Computed values

| crystal | symmetry | lab value | functional | result |
|---|---|---|---|---|
| Ba2GaSbN | P21/m | - | r2SCAN+rVV10 | number of electrons in occupied 5p states per Ba atom 5.9; DOS-weighted average of E − E$_{F}$ over occupied Ba 5p states -13.71 eV; number of electrons in occupied 4s states per Ga atom 1.2; DOS-weighted average of E − E$_{F}$ over occupied Ga 4s states -7.22 eV; number of electrons in occupied 4p states per Ga atom 1.9; DOS-weighted average of E − E$_{F}$ over occupied Ga 4p states -3.25 eV |
| triclinic C$_{15}$H$_{13}$N$_{3}$O$_{2}$ | P$\bar{1}$ | - | r2SCAN+rVV10 | electron effective mass 6.50 mₑ |
| cubic ordered In$_{0.875}$Al$_{0.125}$As | F$\bar{4}$3m | - | r2SCAN+rVV10 | shear elastic modulus 30.1 GPa; Young's modulus (Y) 77.6 GPa; negative ratio of transverse to axial strain 0.29; calculated density 5.42 g cm⁻³; bulk modulus under hydrostatic loading 62.0 GPa; universal anisotropic index 0.67 |
| monoclinic BaSrAg | C2/m | - | r2SCAN meta-GGA | stiffness matrix element C$_{11}$ 20.9 GPa; stiffness matrix element C$_{12}$ 12.8 GPa; stiffness matrix element C$_{13}$ 9.6 GPa; stiffness matrix element C$_{22}$ 25.8 GPa; stiffness matrix element C$_{23}$ 10.9 GPa; stiffness matrix element C$_{33}$ 29.8 GPa |
| La2Ti2O7 | C2/m | La2Ti2O7 (monoclinic layered perovskite, P21): density = 5.78 g/cm³ (theoretical density from unit cell) | r2SCAN meta-GGA | shear elastic modulus 25.6 GPa; Young's modulus (Y) 70.3 GPa; negative ratio of transverse to axial strain 0.37; calculated density 4.44 g cm⁻³; bulk modulus under hydrostatic loading 81.4 GPa; universal anisotropic index 4.6 |
| tetragonal Y$_{4}$Ru$_{3}$In | P4/mmm | - | r2SCAN meta-GGA | number of electrons in occupied 4d states per Y atom 2.0; DOS-weighted average of E − E$_{F}$ over occupied Y 4d states -1.95 eV; number of electrons in occupied 4d states per Ru atom 7.5; DOS-weighted average of E − E$_{F}$ over occupied Ru 4d states -1.62 eV; number of electrons in occupied 5s states per In atom 1.1; DOS-weighted average of E − E$_{F}$ over occupied In 5s states -6.07 eV |
| monoclinic Y$_{4}$Mg$_{3}$Fe$_{2}$ | P2/m | - | r2SCAN meta-GGA | ΔH$_{f}$ 0.0 eV per atom |
| tetragonal Ca$_{2}$MnPd$_{3}$Ge$_{4}$ | P$\bar{4}$m2 | - | r2SCAN meta-GGA | ρλ along the worst axis 38.3 ×10⁻¹⁶ Ω m²; spin polarization of the current 26 % |